Computed values

Within r²SCAN, Ta4WRu [Cmmm] is found to have an atomic volume of 16.8 Å3/atom.
CuCo3O6 [C2/m] was studied in r²SCAN, where its theoretical energy band gap equals 0.00 eV.
The (131) surface of CdSc2O4 [Cmcm] was studied in r²SCAN, where its E_surf equals 1.24 J/m².
ZrCoBi [F-43m] (temperature: 900, bands: hse06, carriers: holes, doping: 19) was studied in phonons at Γ and the response to a field (r2SCAN), where its static dielectric constant used in AMSET equals 28.2 and its effective POP energy equals 33 meV.
InGaTe3Se2 [P1] (temperature: 300) was studied in Boltzmann equation in PET-MAD, on a structure that the potential relaxed and DFT didn't, where its direction-averaged lattice thermal conductivity at room temperature from the phonon BTE with a machine-learning interatomic potential equals 2.04 W/m-K, its κ_ph at room temperature along the most thermally conductive direction, from the BTE using a machine learning potential (MLP) equals 2.66 W/m-K, its lattice thermal conductivity along the least conductive direction at room temperature (BTE, machine-learned potential) equals 1.60 W/m-K, its κ_L anisotropy (max/min) at room temperature from the phonon BTE with an ML potential equals 1.67, its mean lattice contribution to the thermal conductivity at room temperature with all elements monoisotopic (Boltzmann equation, machine-learnt potential) equals 2.06 W/m-K and its MLIP-BTE average phonon linewidth normalized by frequency at room temperature equals 1.68 %.
Within HSE06, scheelite-type SrMoO4 [I41/a] is found to have a theoretical E_g (direct) of 5.41 eV, a mass per unit volume of 4.65 g cm⁻³ and a ΔE vs. competing phases of -267 meV per atom. As measured, it has a density of 4.701 g/cm³ (tetragonal, 298 K).
Within a calculation of effective masses (r2SCAN on HSE06's structure, without spin-orbit coupling), Zn2GaPN4 [Pmn21] is found to have an electron density-of-states effective mass of 0.30 m₀, a DOS effective mass m_d* for holes of 1.76 m₀, an average hole effective mass of 1.22 m₀, a smallest vertical gap to the next band up among states near the conduction band edge of 1.75 eV, an electron effective mass in the lightest direction of 0.28 m₀ and a maximum directional electron effective mass of 0.32 m₀.
Within r2SCAN, for the best-conducting or the mean polarisation, Ba6Bi7O21 [R-3] is found to have a lowest plasmon excitation energy (polarization-averaged or polarized along the best-conducting direction) of 1.75 eV.
Within r²SCAN, Li2BC9 [Amm2] is found to have an atomic volume of 8.5 Å3/atom.
Within r2SCAN+U, Pb7Mn4O15 [Pc] is found to have a theoretical energy band gap of 1.03 eV.
Ba4Ca2NdAgHf8O24 [Pm] was studied in r²SCAN, where its formation energy from the elements equals -3.50 eV atom⁻¹.
CdZn2Sb3 [Pbca] was studied in r²SCAN, where its bulk modulus B_0 equals 51 GPa.